Simulation summary

formula  symmetry  system  theory  remark  result  experiment
tetragonal Ir1 Pt4 Sc5  P4/mmm  neutral platinum monovacancy (VPt) (14-fold site), 40 atoms/cell  r2SCAN+D3(BJ)  -  mean density of states in a window of roughly ±0.4 eV centred on EF 0.586 states/eV per atom  -
monoclinic Mo1 N4 Sc3  P2/c  neutral scandium monovacancy (VSc) (site 2 of 3), 32 atoms/cell  r2SCAN meta-GGA  -  mean density of states in a window of roughly ±0.4 eV centred on EF 0.207 states/eV per atom  -
rhombohedral Ge1 Ni1 Sr2  R3m  -  HSE06 hybrid DFT  -  calculated bandgap 0.00 eV  -
BaAg2SiSe4  I-42m  Cd substituting for Ag, 12.5% Cd  HSE06 hybrid DFT  -  calculated maximum bandgap in the neighbourhood of the Fermi energy 0.845 eV; calculated HOMO-LUMO energy gap ΔEHL 0.000 eV  undoped BaAg2SiSe4 (tetragonal, I-42m): band gap 1.83 eV
rhombohedral Hg1 S3 Se1 Zn3  R3m  -  DFT (PBEsol)  -  C13 45.79 GPa; C33 128.8 GPa; C44 23.32 GPa; isotropic Poisson ratio (VRH) 0.330; longitudinal sound velocity vl (polycrystalline) 4.340 km s⁻¹; polycrystalline transverse sound velocity 2.185 km s⁻¹  -
tetragonal Al3 Mn4 Ta1  P4/mmm  -  SOGGA  -  magnetic moment 0.91 μB/atom  -
tetragonal Ag1 Ir1 Ru6  P4/mmm  neutral ruthenium antisite on the silver site (RuAg), 32 atoms/cell  DFT (PBEsol)  -  mean density of states in a window of roughly ±0.4 eV centred on EF 1.106 states/eV per atom  -
AlPSiS  -  neutral Si-on-Al antisite in a sheet, 48-atom cell, from the pure elements  GAM  doubtful: it includes the strain energy of another functional's geometry  defect formation energy 1.84 eV  -